{"compound": "orthorhombic V6Fe3B", "space_group": "Cmcm", "method": "r2SCAN", "density [g/cm³]": 6.69, "energy above competing phases [meV/atom]": 28, "cohesive energy [eV/atom]": 5.07, "states at Fermi level [per eV per atom]": 0.51}
{"compound": "orthorhombic Ca3N2 (calcium nitride)", "space_group": "Pnma", "method": "r2SCAN", "bulk modulus [GPa]": 73}
{"compound": "orthorhombic YSbO3", "space_group": "Pnma", "method": "HSE06", "calculated band gap [eV]": 3.46}
{"compound": "orthorhombic FeBi3", "space_group": "Pnma", "system": "(103) face", "method": "r2SCAN+rVV10", "work function [eV]": 3.96}
{"compound": "Cu2Ge2MoTe5", "space_group": "P-1", "method": "r2SCAN+rVV10", "formation energy [eV/atom]": -0.08}
{"compound": "monoclinic Cd3SeS2", "space_group": "Cc", "method": "r2SCAN+rVV10", "formation energy [eV/atom]": -0.76}
{"compound": "hexagonal Tc4CN", "space_group": "P-6m2", "method": "r2SCAN", "shear modulus [GPa]": 210, "Young's modulus [GPa]": 530}
{"compound": "InNb2N3", "space_group": "P-6m2", "system": "no spin", "method": "r2SCAN", "volume [Å³/atom]": 12.8}
{"compound": "rhombohedral NaCd2InS4", "space_group": "R32", "system": "(0001) face", "method": "r2SCAN+rVV10", "surface energy [J/m2]": 0.18}
{"compound": "triclinic SnGeSiS6", "space_group": "P1", "system": "without spin polarization", "method": "r2SCAN+rVV10", "volume [Å³/atom]": 23.0}
{"compound": "orthorhombic CoNiB", "space_group": "Pnma", "method": "r2SCAN", "largest atomic moment [μB]": 1.44, "magnetisation [T]": 0.72, "size of the spin polarisation at Fermi level [%]": 67, "lead of parallel spins over the best other order [meV per magnetic atom]": 80}
{"compound": "triclinic Nb5N2", "space_group": "P-1", "method": "r2SCAN", "formation energy [eV/atom]": -0.88}
{"compound": "monoclinic Sc6Si", "space_group": "P21", "method": "r2SCAN", "remark": "the magnetic order is undecided", "largest atomic moment [μB]": 0.47, "magnetisation [T]": 0.18, "size of the spin polarisation at Fermi level [%]": 4, "lead of parallel spins over the best other order [meV per magnetic atom]": 0.0}
{"compound": "Ni3Pd4Ga", "space_group": "Im-3m", "system": "double counting: fixed, bands: r2scan, kelvin: 600", "method": "r2SCAN+DMFT at 600 K with a fixed double counting", "magnetic ions' share of the states at the poorer edge of the gap by DMFT, taken as 0 if there is no gap or a wide band sets it [%]": 0.00}
{"compound": "monoclinic NiIn2Sb3", "space_group": "P2", "method": "r2SCAN+rVV10", "volume [Å³/atom]": 28.5}
{"compound": "hexagonal PON (phosphorus oxynitride)", "space_group": "P-6", "method": "DD-r2SCANH", "excess of the least direct gap over the band gap by DD-r2SCANH [eV]": 0.20}
{"compound": "tetragonal Ba2GaSi2O7Cl", "space_group": "P4bm", "method": "HSE06", "volume [Å³/atom]": 15.1}
{"compound": "ZrTiVO6", "space_group": "Pca21", "method": "r2SCAN+U", "volume [Å³/atom]": 10.4}
{"compound": "BiScIrO6", "space_group": "P321", "method": "r2SCAN+rVV10", "magnetic moment [μB/atom]": 0.00}
{"compound": "monoclinic Cu2VO3", "space_group": "C2/m", "method": "r2SCAN+U", "calculated band gap [eV]": 0.77}
{"compound": "triclinic Ag4CdFe2SnO8", "space_group": "P1", "method": "r2SCAN", "largest atomic moment [μB]": 3.87, "magnetisation [T]": 0.00, "lead of parallel spins over the best other order [meV per magnetic atom]": -33}
{"compound": "tetragonal ThFe2Ge2", "space_group": "I4/mmm", "method": "r2SCAN", "density [g/cm³]": 9.21, "energy above competing phases [meV/atom]": -7, "cohesive energy [eV/atom]": 5.03, "states at Fermi level [per eV per atom]": 0.36}
{"compound": "orthorhombic MoGe", "space_group": "Cmcm", "system": "without spin polarization", "method": "r2SCAN+rVV10", "volume [Å³/atom]": 15.5}
{"compound": "BaSrTiF6", "space_group": "Imm2", "method": "r2SCAN+U", "volume [Å³/atom]": 15.6}